theta-Al2O3, nitrogen at the oxygen position (NO), on the O site with 3 Al neighbours at a mean 1.83 Å, net spin 1 μB at charge +2 and 0 μB at charge +1, in a metastable form at charge +1
functional: r²SCAN
remark: this method missed its lab check
transition level above valence band (+2/+1): 0.76 eV
transition level below conduction band (+2/+1): 4.81 eV

subsurface B interstitial at the Rh(211) stepped surface, 1.4 B atoms/nm², most stable site up to 2.15 Å deep
functional: rev-vdW-DF2
vibrational frequency of B in the fixed host (lowest of three modes): 550 cm⁻¹
vibrational frequency of B in the fixed host (middle of three modes): 587 cm⁻¹
vibrational frequency of B in the fixed host (highest of three modes): 614 cm⁻¹

gas-phase oxidative addition Rh(hfac)(CO) + N2H4 → Rh(hfac)(NH2)2(CO), hfac: hexafluoroacetylacetonate
functional: ωB97X-D3(BJ)
Hirshfeld charge on the Rh in the product: 0.52 e

the aqueous cleavage of the Si-O bond of Si(OSiH3)3-OH (a cluster model of SiO2) by NH3, 3 further explicit waters, etchant at 1 mol/L, associative path
functional: ωB97M-V/C-PCM//B3LYP-D4
remark: this method missed its lab check; the change with temperature is unreliable
log10 of the Eyring rate per bond in s⁻¹ (80 °C, 1 mol/L of etchant): -10.1

aluminum-assisted abstraction RuCl2(CO)3* + Al* → RuCl(CO)3* + AlCl* on Ru(0001) precovered with 13.2 Al per nm², 1.59 nm² cell
functional: rev-vdW-DF2
remark: this method missed its lab check on clean surfaces' barriers; the surface itself rearranges; the search may have missed a lower arrangement of the layer; only an estimate, as no saddle converged; the clean surface's cell may differ in width
energy of the transition state less that on the clean surface, both relative to the gas: 1.19 eV

HI adsorbed on Si-terminated Mo3Si(110) precovered with 5.9 I per nm², 1.35 nm² cell
functional: r2SCAN+rVV10//rev-vdW-DF2
remark: the same calculation in rev-vdW-DF2 missed its lab check on clean surfaces; an adsorbed state may be short-lived; it binds differently on the clean surface
change in adsorption energy from the clean surface (positive if weaker): 0.33 eV

4H-SiC [No. 186], arsenic at the silicon position next to fluorine at the carbon position (AsSi–FC), 4H polytype, charge +1, spin 1/2, on the hexagonal site of Si and the quasi-cubic site of C, about C1 symmetry, nucleus: Si with 4 C at 1.88 to 1.90 Å, 3.11 Å from the atom with the most spin
functional: PBEsol on HSE06 geometries
remark: the isotropic part lacks core polarization
isotropic ²⁹Si hyperfine coupling a: -27.5 MHz
axial ²⁹Si hyperfine coupling b (A∥ = a + 2b): -1.94 MHz

β-Si3N4(0001) with 6.0 NH2 and 6.0 NH per nm², reaction N-H* + TaCl5 → N-TaCl4* + HCl (first ligand exchange), 1.50 nm² cell
functional: HSE06-D3(BJ)//r2SCAN+rVV10
remark: not checked against measurements; other bonds change too
reaction energy (from the separated reactants to the separated products): -1.30 eV

amorphous ternary oxide containing indium and zinc in a mole ratio of 2 to 1, O atom (bonded to 3 In and 1 Zn at 2.08 to 2.50 Å), defect-free, quenched sample 5
functional: LAK on r2SCAN geometries
remark: such values missed their lab check; a learned potential made the glass
quadrupole coupling C_Q of ¹⁷O: 3.38 MHz

sphalerite ZnSe, chromium at the zinc position (CrZn), net spin 3 μB at charge +1 and 4 μB at charge 0
functional: HISS
mass-weighted displacement ΔQ between the charge states (+1/0): 3.27 amu^½ Å
largest displacement of an atom between the charge states (+1/0): 0.18 Å

dimerized Si0.5Ge0.5(100)-(2×1) with all dimer atoms singly capped by chlorine, etch step (*Si)2GeCl2 + HCl(g) → (*Si)GeCl3 + *SiH (HCl breaking the Ge-Si back bond; once the site has reacted with 1 HCl), at the Ge that starts bonded to Cl at 2.17, Cl at 2.19, Si at 2.41 and Si at 2.43 Å, whose 2.43 Å bond breaks, 1.22 nm² cell
functional: transition-state theory on HSE06-D3(BJ)//r2SCAN+rVV10
remark: r2SCAN+rVV10 missed its lab check on barriers; includes the strain of a crowded layer; one random arrangement of the alloy
log10 of the rate of crossing the barrier in s⁻¹ (from the gas at 1 Torr, per free site, 25 °C): -25.6
log10 of the rate of crossing the barrier in s⁻¹ (from the gas at 1 Torr, per free site, 250 °C): -13.5
log10 of the rate of crossing the barrier in s⁻¹ (from the gas at 1 Torr, per free site, 600 °C): -6.8
log10 of the rate constant of crossing the barrier in s⁻¹ (from the adsorbed state, 25 °C): -20.0
log10 of the rate constant of crossing the barrier in s⁻¹ (from the adsorbed state, 250 °C): -6.7

amorphous InGaZnO4, O atom (bonded to 1 In and 3 Zn; 3.02 Å from the defect) at interstitial H (charge +1; as a hydroxyl; nearest metals Zn at 2.6 Å, In at 2.6 Å, Ga at 2.6 Å, In at 2.7 Å and Zn at 2.8 Å)
functional: r²SCAN
remark: such values missed their lab check; a learned potential made the glass; includes a lasting rearrangement of the glass
quadrupole coupling C_Q of ¹⁷O: -2.46 MHz
field-gradient asymmetry η: 0.21